## rhombohedral Mn<sub>2</sub>GaCr<sub>3</sub>S<sub>8</sub> (#166)
r²SCAN results
modulus of elasticity in shear: 37 GPa
Young modulus: 98 GPa

## tetragonal Ba<sub>4</sub>Nb<sub>9</sub>HO<sub>16</sub> (#129)
r²SCAN results
modulus of elasticity in shear: 100 GPa
Young modulus: 254 GPa

## tetragonal Ti<sub>3</sub>S (#129)
GGA-PBEsol results
modulus of elasticity in shear: 56 GPa
Young modulus: 146 GPa

## MgGe3Se6 (R3)
r2SCAN+rVV10 results
modulus of elasticity in shear: 20 GPa
Young modulus: 49 GPa

## LaY2W2N7 (Cmc21)
r²SCAN results
modulus of elasticity in shear: 73 GPa
Young modulus: 187 GPa

## CoGe2 (I4/mcm)
r²SCAN results
modulus of elasticity in shear: 80 GPa
Young modulus: 203 GPa

## cubic CsInF<sub>3</sub> (#225)
r²SCAN results
modulus of elasticity in shear: 13 GPa
Young modulus: 34 GPa

## rhombohedral SbAsI<sub>6</sub> (#146)
r2SCAN+rVV10 results
modulus of elasticity in shear: 9 GPa
Young modulus: 21 GPa

## trigonal Na<sub>4</sub>Li<sub>3</sub>Ag<sub>2</sub>Mg<sub>3</sub>Te<sub>8</sub> (#156)
r²SCAN results
modulus of elasticity in shear: 11 GPa
Young modulus: 29 GPa

## orthorhombic Ca<sub>2</sub>GaAlO<sub>5</sub> (#46)
r²SCAN results
modulus of elasticity in shear: 78 GPa
Young modulus: 198 GPa

## BaSr(O2)2 (C2/m)
r²SCAN results
modulus of elasticity in shear: 43 GPa
Young modulus: 110 GPa

## orthorhombic Ca<sub>9</sub>In<sub>10</sub>Ge<sub>12</sub>O<sub>48</sub> (#22)
r²SCAN results
modulus of elasticity in shear: 56 GPa
Young modulus: 146 GPa